| crystal | space group | system | method | result |
|---|---|---|---|---|
| BiNbO4 | C2/c | -2% biaxial strain in the (001) plane | HSE06 hybrid DFT | longest distance from Bi to its first shell of neighbours 2.608 Å |
| monoclinic ScBiSb2Se2Te4 | Pm, no. 6 | biaxially strained by +1% in the (010) plane | r²SCAN+D3(BJ) | longest distance from Bi to its first shell of neighbours 3.256 Å; strain normal to the (010) plane -0.395 % |
| orthorhombic CsBi2F7 | Cmmm, no. 65 | 2.5 GPa | r2SCAN meta-GGA | longest distance from Bi to its first shell of neighbours 2.325 Å; change in volume -4.324 % |
| monoclinic ScBiO3 | Cc, no. 9 | biaxially strained by +3% in the (001) plane | GGA-PBEsol | longest distance from Bi to its first shell of neighbours 2.521 Å; strain normal to the (001) plane -1.956 % |
| monoclinic BiSbSeTe2 | P2/m, no. 10 | under uniaxial strain of -1.5% in the [010] direction | r²SCAN+D3(BJ) | longest distance from Bi to its first shell of neighbours 3.052 Å; mean transverse strain 0.477 % |